Calculated properties

1. MgHg2Zn2Te5 (space group R3m), R3m order with 43% unlike pairs: HSE12s calculated band gap 1.14 eV